First-principles data

Q: What does r²SCAN+U give for CoSmB₅O₁₀ (P2₁/c, monoclinic)?
A: The onset of opposite-spin states below the top of the valence band is 0.21 eV and the width of the fully spin-polarized energy window above the CBM is 1.97 eV.